Simulation summary

## Si/Ti-terminated Ti5Si3(0001) surface covered by a layer of O atoms, O coverage of 4.2 atoms/nm²
r2SCAN+rVV10 on rescaled rev-vdW-DF2 geometries results
remark: the same calculation in rev-vdW-DF2 missed its lab check on pure metals; the slab may have a lower magnetic state
mean adsorption energy per O atom (O taken from gaseous H2O minus H2, negative if exothermic): -2.28 eV